Computed values

clean (0001) facet of Ru, reaction CHO2* → H* + CO2 at a full inhibitor layer of HCOOH (bound by HCOOH → CHO2* + ½ H2; 7.6 per nm²), 1.57 nm² cell; r²SCAN+rVV10; QTAIM charge of the reacting C atom at the transition state 1.44 e; QTAIM charge of the reacting H atom at the transition state -0.06 e